First-principles data

rev-vdW-DF2//r²SCAN+rVV10 predicts that the reaction Mo(cht)(CO)3 → C10H7MoO3* + H* (by C-H scission, on the surface's metal atoms; Mo(cht)(CO)3 = tricarbonyl(cycloheptatriene)molybdenum) at a full inhibitor layer of pyridine (bound by pyridine → C5H4N* + ½ H2; 4.5 per nm²), less one molecule per cell, on TiN (100), bare (1.78 nm² cell) (remark: not checked against measurements) has a ΔETS (vs. separated reactants) of 2.03 eV and a ΔE‡ shift of the TS level by the inhibitor (inhibited − uninhibited, best site on each) of 2.19 eV.

transition-state theory on optB88-vdW//r²SCAN+rVV10 predicts that the reaction O-H* + Hf(NMe2)4 → O-Hf(NMe2)3* + HNMe2 (Hf(NMe2)4 = tetrakis(dimethylamido)hafnium) at a full inhibitor layer of (3-aminopropyl)triethoxysilane (bound by APTES + H* → SiC7H18NO2* + C2H6O; 1.7 per nm²) on amorphous HfO2 surface with an OH density of 6.7 nm⁻² (1.19 nm² cell, gas at 10 Pa) (remark: not checked against measurements; from a constrained structure, not a true saddle; one patch of a glass that a learned potential made; the separated products may be too high; the true top may be higher; with estimated vibrations) has a log10 of the net rate per site in s⁻¹ at 150 °C, ignoring competing reactions of -10.9, a log10 of the net rate per site in s⁻¹ at 250 °C, ignoring competing reactions of -9.8 and a log10 of the net rate per site in s⁻¹ at 350 °C, ignoring competing reactions of -9.1.

transition-state theory on rev-vdW-DF2//r²SCAN+rVV10 gives the reaction O-H* + Ir(MeCp)(chd) → O-Ir(chd)* + MeCpH (Ir(MeCp)(chd) = (1,3-cyclohexadiene)(methylcyclopentadienyl)iridium) on amorphous SiO2 with 4.1 OH per nm² (1.45 nm² cell, gas at 10 Pa) (remark: not checked against measurements; one patch of a glass that a learned potential made; the slab has a lower form) an Ea,des of the gaseous product at 250 °C (Arrhenius) of 1.29 eV and a log10 of the desorption rate constant of the gaseous product in s⁻¹ at 250 °C of 6.3.